crystal; case; method; remark; barrier for the same area of wall without the defect [eV]
180° domain wall on (100) in ferroelectric orthorhombic Pca2_1 HfO2 with N substituted for O at the wall; unflipped tetragonal distortion, zero polar-layer shift across the wall, q = -1, defect at x = 0.25, y = 0.75, z = 0.25 of the nonpolar parent cell, 3-fold O site, areal density 1/(51 Å²) on the wall, wall migration with oxygen remaining in the same tetrahedral hole; r2SCAN+rVV10; "not checked against measurements; depends on the cell's width"; 0.308
180° domain wall on (010) in ferroelectric orthorhombic Pca2_1 ZrO2 with Mg substituted for Zr at the wall; DW type: locally Pbca with tetragonal pattern inverted and no polar-layer offset, charge: -2, defect position in nonpolar parent cell: (0, 0, 0), DW area per defect: 54 Å², DW motion: O through the cation plane; HSE06 on r2SCAN+rVV10 geometries; not checked against measurements; 0.768